Computed values

According to LDA, perovskite KTaO3 with 4 Nb for Ta in 8 formula units (one quasi-random cell, stress-free, space group Cc, pseudocubic axes a ≤ b ≤ c) (remark: not checked against measurements; includes local shifts around the defects) has a mean polar displacement of Ta along a of 0.028 Å, a mean polar displacement of Ta along b of 0.026 Å and a mean polar displacement of Ta along c of 0.026 Å.